First-principles data

[rev-vdW-DF2] MnPtGe (space group P42/mmc): volume per atom = 18 Å3/atom
[WC] CuInSn2 (space group P-3m1), cell parameters taken from AuInSn2: N(E) within ~0.2 eV of EF = 0.388 states/eV per atom, average Fermi velocity = 8.793 10⁵ m/s
[WC] Cd3Se2Te (space group P-3m1): volume per atom = 24 Å3/atom
[DFT (PBE)] NbSn3S4Se4, atomically thin sheet: calculated Eg = 0.0 eV